Simulation summary

r2SCAN ΔSCF on r2SCAN+rVV10 geometries predicts that a surface Cu atom (bonded to O; 1.0 Å below the adsorbate-free surface's top heavy atom; one of 3 alike) beside reacted SiH2(NHtBu)2 (split into C8H21N2Si (on Cu and O) and OH (with O from the slab, with no bond to the surface)) on Cu$_2$O(111) (clean surface) (adsorption density 0.81 nm⁻²) (remark: its lab check passed, but had no case like this; another termination may be more stable; the surface is metastable, as it has a lower form; includes a rearrangement of the slab; other products may be lower; less sure for a transition metal in a compound) has a Cu 2p3/2 relative binding energy (substrate line set to zero) of 0.14 eV, a Cu 2p3/2 initial-state shift vs. the substrate line of 0.16 eV and a final-state relaxation term in BE(Cu 2p3/2) − BE(substrate Cu 2p3/2) of -0.02 eV.